First-principles data

Task: estimate the DFT-r2SCAN result for B3 Nb2 Ti2 (space group R-3m).
Answer: enthalpy of formation -0.34 eV/atom

Task: estimate the PET-MAD-S 1.6 (machine-learned potential) result for InGaAlSb3 (space group P3m1).
Answer: elastic constant C44 21.24 GPa, Poisson's ratio νH in the Hill approximation 0.279, calculated Vickers hardness (empirical relation) 3.647 GPa, polycrystalline P-wave velocity 3.921 km/s, transverse elastic wave velocity in the polycrystal 2.169 km/s and Debye temperature from elastic constants 228.8 K

Q: What does v2-sregTM give for Cd3 Hg1 S4 (space group Amm2) (+1.5% isotropic strain within the (010) plane)?
A: The photon energy at which the absorption coefficient reaches 10 μm⁻¹ is 2.404 eV, the optical reflectivity at a wavelength of 589 nm is 20.98 %, the refractive index n (λ = 589 nm) is 2.640, the optical constant k at λ = 589 nm is 0.337, the refractive index n (λ = 193 nm) is 2.195 and the optical constant k at λ = 193 nm is 1.541.

Task: estimate the DFT-r2SCAN result for Cd6 S1 Se5 (space group P-62m).
Answer: enthalpy of formation -0.62 eV/atom

Task: estimate the DFT-HSE06 result for Mg2 Pb3 S3 Se2 (space group Imm2) (+2% isotropic strain within the (001) plane).
Answer: distance from Pb to its farthest first-shell neighbor 3.165 Å and (001) out-of-plane strain -1.333 %

Q: What does DFT (LDA) give for Cd3 O8 P2 (space group P-1)?
A: The calculated bandgap is 2.30 eV.

Task: estimate the DFT-PBEsol result for Mg1 Pb1 S2 Se2 Zn2 (space group Cm).
Answer: calculated density 5.363 g/cm³, ⟨dNN⟩ 2.424 Å, a-axis lattice constant 13.74 Å, lattice parameter b 3.887 Å, c lattice constant 6.878 Å and lattice angle β of the conventional cell 100.0 degrees

Task: estimate the DFT (LDA) result for Ag1 As1 Ca1 S4 (space group C2) (remark: doubtful: it includes the strain energy of another functional's geometry).
Answer: enthalpy of formation -0.62 eV/atom

Q: What does DFT-PBEsol give for UNiGa (space group P-62m)?
A: The transverse elastic wave velocity in the polycrystal is 2.012 km/s and the Debye temperature from elastic constants is 265.5 K.
As measured, it has a Debye temperature of 290 K (single crystal, calorimetric, specific heat).

Task: estimate the DFT-HSE06 result for Ag1 Mn3 Ti8 (space group P4/mmm) (remark: doubtful: it includes the strain energy of another functional's geometry).
Answer: enthalpy of formation 0.24 eV/atom

Q: What does DFT (LDA) give for Al1 In1 Ir2 Zr2 (space group P-6m2)?
A: The density of electronic states g(E) within roughly 0.2 eV on either side of the Fermi level is 0.626 states/eV per atom.

Q: What does PET-OMat-S (machine-learned potential) give for Bi1 Ni1 Pt6 (space group P4/mmm)?
A: The elastic constant C44 is 31.82 GPa, the Poisson's ratio νH in the Hill approximation is 0.414, the polycrystalline P-wave velocity is 3.532 km/s, the transverse elastic wave velocity in the polycrystal is 1.353 km/s and the Debye temperature from elastic constants is 180.2 K.